Computed values

ordered Cd0.6Zn0.4Te0.2Se0.8 in Imm2, #44, (152) facet by r2SCAN+rVV10 => surface energy 0.44 J/m2
Al2Ca3P4 in C2/c, #15, (10-1) facet by r²SCAN => surface energy 0.65 J/m2
Ni15NbSb4 in P4/mmm, #123, (111) facet by r²SCAN => surface energy 1.70 J/m2
Mn3Si2Se6 in P-31c, #163, (10-12) facet by r²SCAN => surface energy 0.42 J/m2